formula, symmetry, case, theory, remark, result
GaSb(100) surface, "I-4m2, tetragonal", 16.6 Å thick film, PET-OMat-S (machine-learned potential), -, E_surf 0.23 J m-2
AlInGa2O6, R3, -, DFT-PBE, -, total (electronic + ionic) dielectric constant 14.8
PdS2, "Pbca, orthorhombic", -, DFT (LDA), doubtful, DOS near EF (about ±0.4 eV) 0.204 states/eV per atom
ordered Hf0.5Zr0.5C, "R-3m, rhombohedral", "neutral missing carbon atom, 28-atom supercell", r²SCAN+D3(BJ)+SOC, -, DOS near EF (about ±0.4 eV) 0.164 states/eV per atom
ordered Ga0.5Al0.5N, "P3m1, trigonal", -, DFT-HSE06, -, theoretical maximum gap around the Fermi energy 3.774 eV; theoretical gap between the highest occupied and lowest unoccupied levels 3.774 eV
ordered TaWGe0.5Si3.5, "Cm, monoclinic", "neutral missing silicon atom (site 4 of 7), relative to the pure elements, supercell of 36 atoms", DFT-PBE, doubtful: it includes the strain energy of another functional's geometry, ΔEf 2.54 eV
PtNi3, R-3m, "Pd substituting for Ni (site 1 of 3), 16.7% Pd", DFT-PBEsol, -, a-axis lattice constant 2.635 angstrom; c lattice constant 49.45 angstrom; mean distance between the dopant and its 12 nearest neighbours 2.616 angstrom; volume change per atom 4.171 %
MnP(100) surface, "Pnma, orthorhombic", 5.1 Å thick film, RPBE, -, E_vac − EF 4.71 eV